DFT results

Calculations on PbEu2SnTe4 (P4/mmm) with r2SCAN+rVV10 yield a number of 6s electrons per lead atom in filled states of 1.9, a DOS-weighted average of E − E_VBM over occupied Pb 6s states of -8.50 eV, a number of 6p electrons per lead atom in filled states of 1.8, a number of 5d electrons per europium atom in filled states of 1.4, a number of 4f electrons per europium atom in filled states of 6.9 and a DOS-weighted average of E − E_VBM over occupied Eu 4f states of -0.15 eV.

With DFT (r2SCAN), we obtain for Sc4RhPd2 (R-3m) a plasma energy ħω_p of 3.54 eV, an rms Fermi velocity ⟨v_F²⟩^(1/2) of 4.70 ×10⁵ m/s, a ρ0λ product of 19.1 ×10⁻¹⁶ Ω m², a smallest principal plasma frequency of 3.31 eV, a max. plasma freq. of 3.65 eV and a product of bulk resistivity and mean free path (ρ0λ) along the optimal axis of 18.0 ×10⁻¹⁶ Ω m².

Calculations on YFeSn2 (P-1) with DFT (r2SCAN) (remark: metallic, and in good metals electrons carry most of the heat) yield a K/G of 2.99, a longitudinal speed of sound of 3.69 km s⁻¹, a transverse speed of sound of 1.77 km s⁻¹, an average acoustic velocity of 2.00 km s⁻¹, a Debye characteristic temperature of 208 K and a theoretical minimum κL of 0.49 W/(m·K).

With r2SCAN+rVV10, we obtain for RbBr·H2O (Pmma) a convex hull distance ΔE_hull of 35 meV/atom, a cohesive energy (E_coh) of 3.37 eV/atom and a ρ_calc of 2.72 g cm⁻³.

Calculations on Fr2HgTe2 (C2/m) with hybrid DFT (HSE06) yield a calculated energy band gap of 2.26 eV.

Calculations on La2YBi3 (P-3m1) with r2SCAN+rVV10 yield a bulk modulus B of 55 GPa.

With DFT (r2SCAN), we obtain for RbAu(SeO4)2 (P-1) a hole eff. mass (21° from a) of 1.9 m₀, a hole mass 9° off [10−1] of 4.0 m₀ and an effective mass of holes at 16° to the ac-plane normal of 9.7 m₀.

With DFT (r2SCAN), we obtain for Sc4Mo2Si3C3 (C2/c) a number of 3d electrons per scandium atom in filled states of 1.9, an occupied Sc 3d band center relative to the Fermi level of -2.64 eV, a number of 4d electrons per molybdenum atom in filled states of 5.1, an occupied Mo 4d band center relative to the Fermi level of -3.34 eV, a number of 3p electrons per silicon atom in filled states of 2.9 and an occupied Si 3p band center relative to the Fermi level of -3.34 eV.